Calculated properties

According to r2SCAN+rVV10, a freestanding (001)-oriented tetragonal ZrO2 (P42/nmc) thin film with a thickness of 6 cation layers (reference cell for hkl: 3.6 × 3.6 × 5.2 Å, adsorbate loading per face: 3 H2O per 26 Å²) (remark: not checked against measurements; the film left that phase as it relaxed, and what it became depends on the search; some molecules are loosely bound and turn easily; sensitive to the arrangement of H) has a change from the bulk in the spacing between cation layers 1 and 2 (counted from the face with the higher vacuum level) of 3.3 %, a change from the bulk in the spacing between cation layers 2 and 3 (counted from the face with the higher vacuum level) of 3.1 %, a change from the bulk in the spacing between cation layers 3 and 4 (counted from the face with the higher vacuum level) of 2.4 %, a change from the bulk in the spacing between cation layers 4 and 5 (counted from the face with the higher vacuum level) of 1.4 % and a change from the bulk in the spacing between cation layers 5 and 6 (counted from the face with the higher vacuum level) of 2.0 %.